Calculated properties

With PBE+D3(BJ), we obtain for a 2D sheet of P-gold(I) bromide (3 ML) an electron band mass of 0.65 m₀.
With PBEsol, we obtain for AlScInYN4 (Cm, monoclinic) an electron band mass of 0.26 m₀.